{"formula": "LaYO3", "sg": "Imma, orthorhombic", "case": "(100)-plane biaxial strain: +1%", "xc": "DFT-r2SCAN", "V/N [Å^3/atom]": 15.6}
{"formula": "orthorhombic LaTaO4", "case": "+3% [100] uniaxial strain, lateral dimensions fixed", "xc": "DFT-PBEsol", "calculated VBM–CBM gap [eV]": 3.10}
{"formula": "CdBH5", "sg": "C2/c", "case": "-1.5% biaxial strain in the (001) plane", "xc": "DFT-r2SCAN", "m_e* [m0]": 0.59}
{"formula": "Nb3WAl2C2", "sg": "P3m1, trigonal", "xc": "DFT (LDA)", "electronic DOS in a window of about ±0.2 eV centered on the Fermi energy [states/eV per atom]": 0.376}
{"formula": "SrSc2ZrO6", "sg": "P4/mmm, tetragonal", "xc": "SevenNet-0 (machine-learned potential)", "V/N [Å^3/atom]": 12.9}
{"formula": "Sb2CuCS2", "sg": "P3m1, trigonal", "xc": "DFT-r2SCAN", "V/N [Å^3/atom]": 19.4}
{"formula": "Cd2Y4Au4ZnAgIn6", "sg": "Imm2, orthorhombic", "xc": "r2SCAN+rVV10", "electronic DOS in a window of about ±0.4 eV centered on the Fermi energy [states/eV per atom]": 0.308}
{"formula": "AuGaCl4", "sg": "I-4, tetragonal", "xc": "DFT-PBEsol", "density [g/cc]": 4.149, "average distance from each atom to its closest neighbor [Å]": 2.270, "a-axis length [Å]": 5.640, "lattice parameter c [Å]": 10.28, "average distance from the Au site to its 4 nearest neighbors [Å]": 2.540}